Q: What does r2SCAN meta-GGA give for orthorhombic HfVW (space group Imma)?
A: The mean Bader basin volume (Hf) is 15.1 Å³, the mean Bader basin volume (V) is 13.4 Å³ and the mean Bader basin volume (W) is 22.8 Å³.

Task: estimate the r2SCAN+rVV10 result for LuCmSe3 (space group Cmcm).
Answer: mean Bader basin volume (Lu) 14.2 Å³, mean Bader basin volume (Cm) 20.2 Å³ and mean Bader basin volume (Se) 30.7 Å³

Task: estimate the r2SCAN meta-GGA result for triclinic Pd2PtZn9 (space group P-1).
Answer: mean Bader basin volume (Pd) 17.4 Å³, mean Bader basin volume (Pt) 20.2 Å³ and mean Bader basin volume (Zn) 12.8 Å³

Q: What does r2SCAN+rVV10 give for tetragonal EuAu2Cl8 (space group I422)?
A: The mean Bader basin volume (Eu) is 18.6 Å³, the mean Bader basin volume (Au) is 19.8 Å³ and the mean Bader basin volume (Cl) is 27.0 Å³.